Within r²SCAN, the (10-10) surface plane of WN (P63mc) (t_film = 10.0 Å) is found to have a workfunction of 4.82 eV. In experiments on WN (phase not stated), the work function is 5 eV (capacitor top electrode material).